Computed values

According to optB88-vdW//rev-vdW-DF2, the reaction Cu(hfac)2(g) + 4 [AlH(CH3)2]2(g) → CuAl2(s) + 2 Al(hfac)(CH3)2(g) + 4 Al(CH3)3(g) + 4 H2(g) (hfac: hexafluoroacetylacetonate) (remark: this method missed its lab check, putting depositions too far uphill) has an E<sub>elec</sub>(products) − E<sub>elec</sub>(reactants) of -2.43 eV, a reaction Gibbs energy at 200 °C with all gaseous species at partial pressures of 1 bar of -6.00 eV, a reaction Gibbs energy at 300 °C with all gaseous species at partial pressures of 1 bar of -6.68 eV and a reaction Gibbs energy at 400 °C with all gaseous species at partial pressures of 1 bar of -7.37 eV.
At the HSE06 on r2SCAN geometries level, an In atom (bonded to 6 O; 3.41 Å from the defect) at an O vacancy holding one H (charge -1; as H on metal; the missing O was bonded to 2 In and 1 Ga; nearest metals In at 2.0 Å, In at 2.0 Å, In at 3.4 Å, In at 3.4 Å and In at 3.5 Å) in amorphous In-Ga oxide (In:Ga = 3:1) (remark: such values missed their lab check, which had only other elements; a learned potential made the glass; metals trap two of the electrons, and in HSE06 such forms are almost never as stable as charge +1) shows a ¹¹⁵In NQCC (C_Q) of 332 MHz.
According to HISS, an O vacancy near an interface of the HfO<sub>2</sub>/SiO<sub>2</sub>/Si(001) stack (0.1 Å into the amorphous HfO2 from interface 2, the first interface of SiO2 with HfO2, at a site bonded to 2 Hf + 1 Si) (remark: one site in one model; a nearby site is lower; a lower state of another sort isn't counted; the defect moves or rebonds away from this site; includes a wider rearrangement of the stack; not converged with the cell's size; a lower structure may be missing; the same calculation in HSE06 missed its lab check) has an effective correlation energy U_eff at charge state +1 of -2.19 eV.
At the B3LYP-D4/C-PCM level, the transition state in the aqueous cleavage of the Ga-O bond of Ga(OH)2(H2O)-OGa(OH)2(H2O) (a cluster model of Ga2O3) by water (helped by NH3) (3 further explicit waters, etchant at 1 mol/L, hydrolysis; at this point: Ga-O breaks) shows a r(Ga–O_leaving) of 2.590 angstrom and a magnitude of the unstable-mode frequency of 90 cm⁻¹.
At the r²SCAN level, an In atom (bonded to 5 O; to 6 O without the defect; 2.61 Å from the defect) at an O vacancy (charge 0; the missing O was bonded to 4 In; nearest metals In at 1.6 Å, In at 2.0 Å, In at 2.2 Å, In at 2.6 Å and Ga at 3.7 Å) in amorphous In-Ga-Zn-O (In:Ga:Zn = 4:1:1) (remark: not checked against measurements; a learned potential made the glass; it may ionize in a larger cell; with the core hole its sign may differ) shows an In 1s BE shift (initial state only) vs. mean In BE of the defect-free film of 0.15 eV and an In 1s binding energy shift in the initial-state approximation, relative to the same atom without the defect of 0.35 eV.
According to HSE06-D3(BJ)//r2SCAN+rVV10, the etch step (*N)3Si(NH2) + HF(g) → (*N)2SiF(NH2) + *NH (HF breaking the Si-N back bond, with a neighbouring group of the surface as the proton's relay) on amorphous Si<sub>3</sub>N<sub>4</sub> with NH<sub>2</sub> and NH surface densities of 4.3 and 4.3 nm⁻² (Si site, reactant r(Si-N) = 1.73, 1.73, 1.79, 1.79 Å, rupture of the 1.79 Å bond, A<sub>cell</sub> = 1.16 nm²) (remark: its edge-sharing tetrahedra may be unusually reactive; one patch of a glass that a learned potential made; one site of one small amorphous model; the surface is metastable, as it has a lower form) has a computed band gap of the thin slab with adsorbed products, including surface states of 4.30 eV.
At the transition-state theory on r2SCAN+rVV10 level, the etch step (*O)SiF3 + H2O(g) → *OH + SiF3(OH)(g) (H2O breaking the last Si-O back bond; once the site has reacted with 2 HF) on (101) surface of α-cristobalite SiO<sub>2</sub> with 4.9 fluorine atoms per square nanometer (cell area 1.63 nm²) (remark: this method missed its lab check on barriers) shows a log10 of the reaction rate per free site in s⁻¹ from the gas phase at 1 Torr and 25 °C of -10.2, a log10 of the reaction rate per free site in s⁻¹ from the gas phase at 1 Torr and 250 °C of -5.1, a log10 of the reaction rate per free site in s⁻¹ from the gas phase at 1 Torr and 600 °C of -2.2, a common logarithm of the rate coefficient in s⁻¹ for crossing the barrier from the adsorbed state at 25 °C of -9.1, a common logarithm of the rate coefficient in s⁻¹ for crossing the barrier from the adsorbed state at 250 °C of 0.0 and a common logarithm of the rate coefficient in s⁻¹ for crossing the barrier from the adsorbed state at 600 °C of 4.8.
At the transition-state theory on HSE06-D3(BJ)//r2SCAN+rVV10 level, the reaction [C2H3O2]* + Hf(NMe2)4 → NMe2* + [C2H3O2]Hf(NMe2)3* (Hf(NMe2)4 = tetrakis(dimethylamido)hafnium) at a full inhibitor layer of acetic acid (bound by AcOH + OH* → C2H3O2* + H2O; 4.1 per nm²), less one molecule per cell, on amorphous MoO3 with 4.1 OH per nm² (a model of molybdenum's native oxide) (1.46 nm² cell, gas at 10 Pa) (remark: not checked against measurements; from a constrained structure, not a true saddle; its electronic state is in doubt; one patch of a glass that a learned potential made; the reference layer relaxed to a lower form; with estimated vibrations) shows a decadic logarithm of the rate coefficient in s⁻¹ for reaction out of the adsorbed state at 250 °C of 7.8.
According to r2SCAN-D4//ωB97X-D3(BJ), the gas-phase dissociative ionization e⁻ + AlF → Al⁺ + F + 2 e⁻ (remark: not checked against measurements) has a thermochemical threshold E<sub>th</sub>(0 K) of 12.98 eV.
At the LAK on r2SCAN geometries level, an O atom (bonded to 3 Ga at 1.88 to 1.96 Å) in amorphous In-Ga-Zn-O (In:Ga:Zn = 1:4:1) (undefected host, quenched structure no. 2) (remark: such values missed their lab check; a learned potential made the glass) shows an electric quadrupole coupling constant C_Q of the O-17 nucleus of 5.70 MHz.
At the r²SCAN level, B trapped at a vacancy of Si in WSi2 [I4/mmm] (B next to 5 Si and 5 W) shows a partial charge on boron from Bader analysis of -0.55 e and a Bader atomic volume of boron of 10.4 Å^3.
At the LC-ωPBE-D3(BJ)/SMD//B3LYP-D4 level, the scission of the Si-N bond of Si(NHSiH<sub>3</sub>)<sub>2</sub>F-NHSiH<sub>3</sub> (a Si3N4 model cluster) by H<sub>2</sub>PO<sub>4</sub>⁻ in aqueous solution (3 additional explicit H₂O, etchant at 1 mol L⁻¹, associative reaction path) (remark: this method missed its lab check) shows a Gibbs free energy of the product complex relative to the separated reactants at 25 °C of -10.1 kJ mol⁻¹.
At the DD-PBE0 on HSE06 geometries level, a vacancy–fluorine defect pair (V<sub>Ge</sub>–F<sub>i</sub>) in zinc-blende SiGe [F-43m, #216] (an ordered alloy, charge -1, spin 1, about Cs symmetry, nucleus: Ge with 3 Si at 2.39 to 2.42 Å, with the most spin, mean of 3 alike) (remark: the isotropic part lacks core polarization) shows an isotropic ⁷³Ge hyperfine constant of -103 MHz and an anisotropic ⁷³Ge hyperfine coupling constant b (A∥ = a + 2b) of -6.36 MHz.
At the r2SCAN + T-matrix and Boltzmann transport level, a nitrogen substitutional in cubic diamond (C) (charge state q = 0, spin S = 1/2, defect density 1×10²⁰ cm⁻³) (remark: this method missed its lab check; leaves out scattering by the defect's spin or reorientation) shows a loss of lattice thermal conductivity (LTC) at 300 K of 53 % and an increase in thermal resistivity at 300 K of 0.48 m K/kW.
According to B2GP-PLYP-D3(BJ)//ωB97X-D3(BJ), the gas-phase dissociative ionization e⁻ + ZnMeI → ZnMe + I⁺ + 2 e⁻ (remark: not checked against measurements) has a thermochemical threshold E<sub>th</sub>(0 K) of 13.72 eV.
According to r2SCAN ΔSCF, a Ga atom (with a share of the trapped electrons; neighbours O at 1.92, 2.07 and 2.16 Å; H at 1.70 Å; nearest metal Ga at 2.54 Å; 1.17 Å from the defect) at an O vacancy holding one H (charge -1; as H on metal; the missing O was bonded to 2 Ga and 1 Zn; nearest metals Ga at 1.2 Å, Ga at 1.8 Å, Zn at 2.5 Å, Ga at 3.3 Å and Ga at 3.3 Å) in amorphous gallium zinc oxide with an atomic Ga:Zn ratio of 5:1 (remark: not checked against measurements; a learned potential made the glass; metals trap two of the electrons, and in HSE06 such forms are almost never as stable as charge +1; without the cell's charged background, about 0.2 eV higher per unit of positive charge) has a Ga 2p core-level shift (CLS) from the mean Ga binding energy in the pristine film of -0.57 eV.
According to TASK on r2SCAN geometries, bulk InAs (F-43m) in which 3.7% of the indium sites are occupied by silicon (impurity density 6.6×10²⁰ cm⁻³) (ordered doping with neutral centers, lattice parameters constrained to undoped r2SCAN+rVV10 values, excluding spin-orbit coupling) (remark: the same calculation in HSE06 missed its lab check) has a computed change in E<sub>g</sub> on adding as many electrons to the undoped host in jellium of -0.023 eV.
According to rev-vdW-DF2, Al(CH3)2 adsorbed on Al/Ni-terminated NiAl(110) precovered with 2.4 (Cp) per nm² (1.64 nm² cell) (remark: the search may have missed a lower arrangement of the layer) has a q<sub>ads</sub> (Bader) of 0.41 e, a work function change upon adsorption, ΔΦ of 0.15 eV and an upper end of the adsorbate's harmonic vibrational spectrum of 3003 cm⁻¹.
At the HSE06 on r2SCAN geometries level, an O atom (bonded to 2 Ga and 1 Zn; 2.65 Å from the defect) at interstitial H (charge -1; as a hydroxyl; nearest metals Ga at 2.6 Å, In at 2.6 Å, Ga at 2.6 Å, In at 2.7 Å and Ga at 3.1 Å) in amorphous In-Ga-Zn-O (In:Ga:Zn = 2:2:1) (remark: such values missed their lab check; a learned potential made the glass; it may ionize in a larger cell; metals trap two of the electrons, and in HSE06 such forms are almost never as stable as charge +1) shows an electric quadrupole coupling constant C_Q of the O-17 nucleus of 5.36 MHz.
At the RPBE on r2SCAN+rVV10 geometries level, isolated Na atom on substrate-free single-layer h-BN with a 21.8° misorientation tilt boundary of pentagons and heptagons having homonuclear N-N bonds (remark: not checked against measurements) shows a penetration barrier from above, relative to the landing site of 5.13 eV and a permeation barrier through the sheet from the lower side, relative to the adsorption site where the atom lands of 5.11 eV.
According to HSE06 on r2SCAN geometries, an O atom (bonded to 1 In, 1 Ga and 1 Zn at 1.82 to 2.13 Å) in amorphous In-Ga-Zn oxide (In:Ga:Zn = 3:1:2) (defect-free, quenched sample 7) (remark: such values missed their lab check; a learned potential made the glass) has an electric quadrupole coupling constant C_Q of the O-17 nucleus of 5.64 MHz.
According to PBE0-D3(BJ), gaseous GaMe3(OH2) has a magnitude of the dipole moment of 2.95 D, an E(HOMO) of -6.96 eV, a computed HOMO-LUMO separation of 6.16 eV, a zero-point vibrational energy of 344.6 kJ mol⁻¹, a standard entropy S° at 298 K of 427 J/(mol K) and an ω of the strongest IR band (harmonic) of 409 cm⁻¹.
At the r²SCAN level, Te-alloyed polar Pca2₁ ZrO<sub>2</sub> with Te on 12.5% of cation sites (stress-free, single Zr<sub>28</sub>Te<sub>4</sub>O<sub>64</sub> special quasirandom structure, collective polarization reversal through the nonpolar tetragonal intermediate) (remark: not checked against measurements; the tetragonal structure is distorted) shows a polarisation switching barrier of 101.7 meV per formula unit, a ΔE between final and initial polarization states, E<sub>final</sub> − E<sub>initial</sub>, with dopants kept on their original sites of 1.4 meV per formula unit and a P<sub>s</sub> = ΔP/2 along the c axis of 42.0 μC/cm².
At the r²SCAN level, a carbon substitutional on oxygen in wurtzite ZnO [P6<sub>3</sub>mc, #186] shows a carbon Bader net charge at a total defect charge of +4 of 1.02 e, a carbon Bader net charge at a total defect charge of +3 of 0.55 e, a carbon Bader net charge at a total defect charge of +1 of -0.81 e, a carbon Bader net charge at a total defect charge of 0 of -1.05 e and a carbon Bader net charge at a total defect charge of -1 of -1.27 e.
At the r²SCAN level, Pca21-phase Hf<sub>0.5</sub>Zr<sub>0.5</sub>O<sub>2</sub> with V on 12.5% and vacancies on 3.12% of the cation sites, the vacancies compensating the dopant charge (mechanically free, single Zr<sub>14</sub>Hf<sub>13</sub>V<sub>4</sub>O<sub>64</sub> SQS, monodomain, long axis as 1, polarization as 3, sign of P taken from the fluorite reference) (remark: not checked against measurements; the polar phase is strongly distorted) shows a film piezoelectric modulus d33,f under substrate clamping, along c of -7.88 pm/V.
According to rev-vdW-DF2, SiCl<sub>2</sub>I* dissociation to SiCl<sub>2</sub>* + I* on Si-terminated PtSi(011) (cell axes ordered b < a < c) (remark: this method missed its lab check) has an E<sub>TS</sub> − E<sub>IS</sub>, with the adsorbed reactant as initial state of 0.13 eV.
At the r2SCAN+rVV10 level, a free-standing (101) film of 6 cation layers cut from rutile (P42/mnm) TiO2 (2×1 cell, with 2 HF taken up on each face per 50 Å² cell) (remark: the same calculation in HSE06 missed its lab check; sensitive to the arrangement of H; the k-mesh can miss a band edge) shows an E<sub>vac</sub> − E<sub>VBM</sub>(bulk) averaged over both surfaces of 7.71 eV.
At the LDA on r2SCAN+rVV10 geometries level, a shorted capacitor of wurtzite Al0.67Sc0.33N (0001) between Pt(111) electrodes (8 cation planes thick, ordered alloy with zigzag chains of the rarer cation, fcc Pt strained to fit the film, single domain, with 1 N added for each outermost cation at its top interface, polarized away from the top interface) (remark: not checked against measurements; an interface reacted; includes any change in the interface's reconstruction) shows an excess-N formation energy E<sub>f</sub> relative to the stoichiometric interface (μ<sub>N</sub> from N<sub>2</sub> at 0 K, uncorrected) of 1.11 eV per N added.
At the ωB97M-V/SMD//B3LYP-D4 level, H<sub>3</sub>O⁺-promoted acid hydrolysis of the Si–N bond at the Si(OH)<sub>2</sub>-NH unit of the silicon nitride model ring Si(OH)<sub>2</sub>NH(SiH<sub>2</sub>NH)<sub>2</sub> in water (etchant conc. 1 M, 3 added explicit waters, 2nd alternate to the lowest path located, associative type) (remark: this method missed its lab check; ωB97M-V's Si-N barriers are far below those from measured etch rates) shows a maximum Gibbs energy rise from the reactants or any minimum to a later transition state at 25 °C of 47.1 kJ mol⁻¹.
According to r²SCAN, polar o-HfO<sub>2</sub> with 3.12% of the cations replaced by Mg and 1.56% of the O sites left vacant as compensation (in-plane cell vectors of the polar phase's (111) plane scaled by 0% biaxial strain, own orientation of lowest energy, one special quasi-random Hf<sub>31</sub>MgO<sub>63</sub> cell) (remark: not checked against measurements) has a film energy relative to the polar orthorhombic phase (Pca2_1) film of 0.0 meV per formula unit.
According to a collision-limit estimate on CCSD(T)//PBE0-D3(BJ), the gas-phase reaction SiCl3(OH) → SiCl2(OH) + Cl (remark: not checked against measurements) has a log10 of the upper limit to the high-pressure-limit rate constant (s⁻¹) at 200 °C of -33.7, a log10 of the upper limit to the high-pressure-limit rate constant (s⁻¹) at 300 °C of -24.8 and a log10 of the upper limit to the high-pressure-limit rate constant (s⁻¹) at 400 °C of -18.5.
At the ωB97M-V//ωB97X-D3(BJ) level, the gas-phase dissociation 2-C5F8 → CF3CCCF2 + CF3 (parent molecule: octafluoro-2-pentyne) (remark: not checked against measurements) shows a bond dissociation energy (BDE) at 0 K of 3.62 eV.